TaIr2RuSi2 (tantalum iridium ruthenium silicide) (I4mm); HISS (remark: doubtful: the average over energy may be far from the value at the Fermi level itself, and can even change the other way); density of electronic states g(E) within roughly 0.4 eV on either side of the Fermi level 0.148 states/eV per atom
Pt-Ni-Zn compound Pt2NiZn (I4/mmm), Au_Pt center, site fraction 1/16; r2SCAN meta-GGA; density of electronic states g(E) within roughly 0.4 eV on either side of the Fermi level 0.548 states/eV per atom; spin polarisation in the vicinity of the Fermi level -51.91 %; total magnetic moment per cell 10.54 Bohr magnetons; maximum atom-resolved spin moment 1.047 Bohr magnetons
Ni-Au-Ga compound Ni2AuGa (P4/mmm); MS1; density of electronic states g(E) within roughly 0.4 eV on either side of the Fermi level 0.629 states/eV per atom
Zr2RuRh (Amm2); rVV10; density of electronic states g(E) within roughly 0.4 eV on either side of the Fermi level 0.529 states/eV per atom
Hf3NbAl8 (Cm); HSE06 hybrid DFT; density of electronic states g(E) within roughly 0.4 eV on either side of the Fermi level 0.324 states/eV per atom
Ta-Au compound Ta3Au (P4/mmm); OFR2; density of electronic states g(E) within roughly 0.4 eV on either side of the Fermi level 0.893 states/eV per atom
Pt2Ni3Sn4 (P3m1), neutral Sn-on-Pt antisite (8-fold site), 36-atom cell; optB86b-vdW; density of electronic states g(E) within roughly 0.4 eV on either side of the Fermi level 0.464 states/eV per atom
TiMo2VS8 (P3m1), Sc substituting for Mo (site 1 of 2), 1 in 6; DFT-LDA; density of electronic states g(E) within roughly 0.4 eV on either side of the Fermi level 0.418 states/eV per atom; spin polarisation in the vicinity of the Fermi level -7.11 %; total magnetic moment per cell 2.03 Bohr magnetons; maximum atom-resolved spin moment 0.677 Bohr magnetons
Pt-Sn compound Pt2Sn3 (P6_3/mmc), Ag_Pt center, 25% Ag substitution; DFT (PBEsol); density of electronic states g(E) within roughly 0.4 eV on either side of the Fermi level 0.346 states/eV per atom
Hf-Rh-Ag compound HfRh2Ag (P4/mmm), Hf_Ag^× center, 32-atom supercell; r2SCAN meta-GGA (remark: doubtful); density of electronic states g(E) within roughly 0.4 eV on either side of the Fermi level 0.425 states/eV per atom
Fe-Pt-Cu compound FePtCu (Imm2), V_Cu^× center, 27-atom supercell; r2SCAN+rVV10; density of electronic states g(E) within roughly 0.4 eV on either side of the Fermi level 0.503 states/eV per atom; spin polarisation in the vicinity of the Fermi level -44.82 %; total magnetic moment per cell 32.05 Bohr magnetons; maximum atom-resolved spin moment 3.359 Bohr magnetons
Nb-W-Pt compound Nb6WPt (I4/mmm); DFT (PBEsol); density of electronic states g(E) within roughly 0.4 eV on either side of the Fermi level 0.790 states/eV per atom
Ti-V-Mo compound Ti2VMo5 (I4/mmm); HSEsol; density of electronic states g(E) within roughly 0.4 eV on either side of the Fermi level 0.893 states/eV per atom
D019 Ti3Sn (P6_3/mmc), In_Sn center, site fraction 1/6; r2SCAN meta-GGA; density of electronic states g(E) within roughly 0.4 eV on either side of the Fermi level 1.096 states/eV per atom
Ru-Ni-Al compound Ru3NiAl6 (Amm2), V_Al^× center (site 2 of 6), 30-atom supercell; HISS (remark: doubtful: the average over energy may be far from the value at the Fermi level itself, and can even change the other way); density of electronic states g(E) within roughly 0.4 eV on either side of the Fermi level 0.206 states/eV per atom
Ca-Mg-Pd compound CaMg4Pd2 (P4_2/mnm); DFT-LDA; density of electronic states g(E) within roughly 0.4 eV on either side of the Fermi level 0.431 states/eV per atom
Fe-Pt-Ni compound Fe2PtNi (I4/mmm), V_Pt^× center, 32-atom supercell; DFT (PBEsol); density of electronic states g(E) within roughly 0.4 eV on either side of the Fermi level 0.888 states/eV per atom; spin polarisation in the vicinity of the Fermi level -30.15 %; maximum atom-resolved spin moment 2.759 Bohr magnetons
Zr6Sn2O (P4/mnc); BEEF-vdW; density of electronic states g(E) within roughly 0.4 eV on either side of the Fermi level 0.720 states/eV per atom
V3B2 (P4/mbm), Ag substituting for V (6-fold site), 1 in 18; r2SCAN meta-GGA; density of electronic states g(E) within roughly 0.4 eV on either side of the Fermi level 0.417 states/eV per atom
Mg-Pt-Bi compound MgPt6Bi (P4/mmm), Mg_i^× center, 32-atom supercell; r2SCAN+SOC; density of electronic states g(E) within roughly 0.4 eV on either side of the Fermi level 0.468 states/eV per atom
A15 V3Pd (Pm-3n), Ti_Pd center, site fraction 1/8; r2SCAN+SOC; density of electronic states g(E) within roughly 0.4 eV on either side of the Fermi level 1.143 states/eV per atom
Pd-Ni-In compound PdNi3In6 (P3m1); r2SCAN+rVV10+SOC; density of electronic states g(E) within roughly 0.4 eV on either side of the Fermi level 0.316 states/eV per atom
Ga-Mg-Bi compound GaMgBi2 (P4/mmm); BEEF-vdW (remark: doubtful); density of electronic states g(E) within roughly 0.4 eV on either side of the Fermi level 0.477 states/eV per atom
ZrMnFeP2 (zirconium manganese iron phosphide) (I-4m2), Ti_Zr center, site fraction 1/5; HSE06 hybrid DFT; density of electronic states g(E) within roughly 0.4 eV on either side of the Fermi level 0.303 states/eV per atom
Nb5Te4 (niobium telluride) (I4/m); WC; density of electronic states g(E) within roughly 0.4 eV on either side of the Fermi level 0.649 states/eV per atom
Pd6AuIn8 (R-3); BEEF-vdW; density of electronic states g(E) within roughly 0.4 eV on either side of the Fermi level 0.360 states/eV per atom
Hf7C3 (hafnium carbide) (R-3m), Zr_Hf center (site 4 of 4), site fraction 1/28; MS0; density of electronic states g(E) within roughly 0.4 eV on either side of the Fermi level 0.557 states/eV per atom
Ti-Nb-Co compound Ti3Nb3Co7 (R3m); r2SCAN+rVV10 (remark: doubtful); density of electronic states g(E) within roughly 0.4 eV on either side of the Fermi level 1.051 states/eV per atom; spin polarisation in the vicinity of the Fermi level -17.60 %; maximum atom-resolved spin moment 1.783 Bohr magnetons
Zr-Ga-Al compound Zr6GaAl (P-6m2); r2SCAN meta-GGA; density of electronic states g(E) within roughly 0.4 eV on either side of the Fermi level 0.839 states/eV per atom
Sr3Al2Si2 (strontium aluminum silicide) (Immm), Sn_Si center, 10% Sn substitution; HSE06 hybrid DFT; density of electronic states g(E) within roughly 0.4 eV on either side of the Fermi level 0.245 states/eV per atom
SrRhGa3 (I4mm), neutral Rh vacancy, 25-atom cell; r2SCAN meta-GGA; density of electronic states g(E) within roughly 0.4 eV on either side of the Fermi level 0.483 states/eV per atom
CsTe2O6 (Fd-3m), V_Cs^× center, 36-atom supercell; DFT (PBEsol); density of electronic states g(E) within roughly 0.4 eV on either side of the Fermi level 0.084 states/eV per atom